Calculated properties

Cs$_2$CdSe$_2$O$_6$ [R$\bar{3}$m] by SevenNet-l3i5+D3(BJ) (machine-learned potential) => formation energy -1.34 eV per atom
Al$_2$B$_2$As$_3$Sb [Cm] by hybrid DFT (HSE06) (remark: doubtful: the step to a band edge, which was taken from another method's bands, may not hold here) => calculated band gap 0.00 eV